Calculations on Ti transport along the coincidence interface of Ru(0001) with TiN(111), N-terminated (16:13 supercell match, relative rotation 13.9°, with the strain (0.3% and 0.3%) applied to TiN) with RPBE (remark: the same calculation in r2SCAN missed its lab check; an idealized interface) yield a migration barrier of the pair of substitutional Ti and a vacancy on Ru sites (along [2-1-10]) of 2.48 eV and a migration barrier of the pair of substitutional Ti and a vacancy on Ru sites (along [01-10]) of 2.48 eV.